[r2SCAN+rVV10] H/Si(111) (1 ML, one H on each top Si), surface Si atom (bonded to H and 3 Si; 0.9 Å below the adsorbate-free surface's top heavy atom) beside reacted NF3 (split into F2N (on Si) and F (on Si)), areal coverage of 0.87 per square nanometer (remark: other products may be lower): Si-H bond distance = 1.51 Å, shortest Si–Si bond length = 2.31 Å, d_max(Si–Si) = 2.33 Å